Simulation summary

With r2SCAN, we obtain for Ba6Sn2N [P21/c] an electron effective mass at 6° from the normal to the ab plane of 0.18 m₀, a m$_e$* along b of 0.47 m₀ and an electron effective mass along a direction 6° from [100] of 0.63 m₀.